Task: estimate the DFT (PBEsol) result for Nb$_{3}$V (Cmcm) (-2% uniaxial strain along [001]).
Answer: atomic volume 16 Å^3/atom

Q: What does rVV10 give for C$_{8}$H$_{10}$P$_{2}$ (P2$_{1}$/c) (remark: doubtful: two programs disagree under rVV10)?
A: The atomic volume is 11 Å^3/atom.